Calculated properties

hydroxylated α-cristobalite SiO2(101) (single silanols, 4.9 OH/nm²), band of the O-H stretch of weakly hydrogen-bonded OH bonded to Hf (one mode per cell) at the reacting site after the step O-Hf(C5H5)(NMe2)(OH)* + H2O → O-Hf(C5H5)(OH)2* + HNMe2 (earlier: HfCp(NMe2)3 binds at O-H and loses NMe2 as HNMe2, then H2O replaces the grafted group's NMe2 with OH, releasing HNMe2), simulation cell of 1.6 nm²
functional: rev-vdW-DF2
remark: such values missed their lab check in r2SCAN+rVV10; the product may have lower forms
ν̃_harm: 3581 cm⁻¹